AlScO<sub>3</sub> perovskite (Pnma), at 300 K
functional: r²SCAN
lattice thermal conductivity: 12 W/(m·K)
phonon thermal conductivity of the isotopically pure crystal: 12 W/(m·K)
lattice thermal conductivity including grain-boundary scattering (100 nm grains): 7.8 W/(m·K)
lattice heat diffusivity: 3.8 mm²/s
isochoric heat capacity Cv: 3.11 MJ/(m³ K)
anharmonic linewidth/frequency (heat-capacity-weighted, %): 1.2

huntite-type ErAl<sub>3</sub>B<sub>4</sub>O<sub>12</sub>, at 600 K
functional: r²SCAN
lattice thermal conductivity (κ<sub>l</sub>) along [100]: 5.2 W/(m·K)
κ<sub>lat</sub> (b axis): 5.2 W/(m·K)
κ<sub>lat</sub> (c axis): 5.1 W/(m·K)

monoclinic molybdenum phosphide (MoP<sub>4</sub>) (C2/c), p-type transport
functional: r²SCAN+SOC
remark: The undoped crystal's own electrons and holes change the coefficient by 10 μV/K or more up to 10²⁰ per cm³ at 300 K, up to 10²⁰ at 600 K and up to 10²⁰ at 900 K, and the second set's often at heavier doping and lower temperature too. Those values, of which some even have their sign reversed, hang on the overlap, and on giving electrons and holes the same relaxation time. r2SCAN can close a real gap. HSE06 gives these bands a gap of 0.03 eV
600 K Seebeck coefficient when doped to 1e+18 carriers per cubic centimeter: -18 uV/K
600 K Seebeck coefficient when doped to 1e+19 carriers per cubic centimeter: -17 uV/K
600 K Seebeck coefficient when doped to 1e+20 carriers per cubic centimeter: 0 uV/K
600 K Seebeck coefficient when doped to 1e+21 carriers per cubic centimeter: 45 uV/K

Sr2CrN3 (P-1), at 600 K
functional: r²SCAN
lattice thermal conductivity: 2.3 W/(m·K)
phonon thermal conductivity of the isotopically pure crystal: 2.3 W/(m·K)
lattice thermal conductivity including grain-boundary scattering (100 nm grains): 1.9 W/(m·K)
lattice heat diffusivity: 0.93 mm²/s
isochoric heat capacity Cv: 2.46 MJ/(m³ K)
anharmonic linewidth/frequency (heat-capacity-weighted, %): 4.1